At the HSE06 level, Co3PdNi (space group R3m) shows a calculated Eg of 0.00 eV.